Simulation summary

[r²SCAN] NiCu₂ [I4/mmm, tetragonal], under biaxial strain of +1.6% in the (001) plane: volume = 11.1 Å³/atom